{"formula": "K₂Li₇Au", "sg": "#38", "xc": "r²SCAN", "magnetic moment [Bohr magnetons per atom]": 0.00}
{"formula": "RbHf₂AsS₃", "sg": "#6", "xc": "PBE", "magnetic moment [Bohr magnetons per atom]": 0.00}
{"formula": "Nb₂O₅", "sg": "#1", "xc": "r²SCAN", "magnetic moment [Bohr magnetons per atom]": 0.00}
{"formula": "CaBe₂P₂", "sg": "#164", "xc": "HSE06", "magnetic moment [Bohr magnetons per atom]": 0.00}
{"formula": "Ta2O5", "sg": "I-4", "xc": "HSE06", "magnetic moment [Bohr magnetons per atom]": 0.00}
{"formula": "NBrO3", "sg": "Cm", "xc": "r²SCAN+D4", "magnetic moment [Bohr magnetons per atom]": 0.00}
{"formula": "α-quartz SiO₂", "xc": "PBE0", "magnetic moment [Bohr magnetons per atom]": 0.00}
{"formula": "Lu2Si2O7", "sg": "C2/m", "xc": "r²SCAN", "magnetic moment [Bohr magnetons per atom]": 0.00}
{"formula": "SnB₂O₃F₂", "sg": "#157", "xc": "r²SCAN", "magnetic moment [Bohr magnetons per atom]": 0.00}
{"formula": "WRePt", "sg": "#40", "xc": "r²SCAN", "magnetic moment [Bohr magnetons per atom]": 0.00}
{"formula": "NaGaS", "sg": "#12", "xc": "r²SCAN", "magnetic moment [Bohr magnetons per atom]": 0.00}
{"formula": "MgHgCd₂Te₄", "sg": "#5", "xc": "r²SCAN+rVV10", "magnetic moment [Bohr magnetons per atom]": 0.00}
{"formula": "Ni₃Pd₃SnTe₂", "sg": "#107", "xc": "r²SCAN", "magnetic moment [Bohr magnetons per atom]": 0.00}
{"formula": "BaCuSbF", "sg": "#129", "xc": "r²SCAN+rVV10", "magnetic moment [Bohr magnetons per atom]": 0.00}
{"formula": "TaNiH₂", "sg": "#63", "xc": "r²SCAN", "magnetic moment [Bohr magnetons per atom]": 0.00}
{"formula": "Rb₂PdI₆", "sg": "#139", "xc": "r²SCAN+rVV10", "magnetic moment [Bohr magnetons per atom]": 0.00}
{"formula": "Rb₂LiRhH₆", "sg": "#164", "xc": "r²SCAN+rVV10", "magnetic moment [Bohr magnetons per atom]": 0.00}
{"formula": "Y2SbO2", "sg": "P-3m1", "xc": "r²SCAN+rVV10", "magnetic moment [Bohr magnetons per atom]": 0.00}
{"formula": "wurtzite BeS", "sg": "P63mc", "xc": "HSE06", "magnetic moment [Bohr magnetons per atom]": 0.00}
{"formula": "Na2AsS2Cl", "sg": "Pc", "xc": "rev-vdW-DF2", "magnetic moment [Bohr magnetons per atom]": 0.00}
{"formula": "Ba₃PCl₃", "sg": "#221", "xc": "r²SCAN", "magnetic moment [Bohr magnetons per atom]": 0.00}
{"formula": "Li₂CuAl", "sg": "#129", "xc": "r²SCAN+rVV10", "magnetic moment [Bohr magnetons per atom]": 0.00}
{"formula": "Y3C4H2", "sg": "Cmmm", "xc": "r²SCAN", "magnetic moment [Bohr magnetons per atom]": 0.00}
{"formula": "RbNa2LuF6", "sg": "P42", "xc": "r²SCAN", "magnetic moment [Bohr magnetons per atom]": 0.00}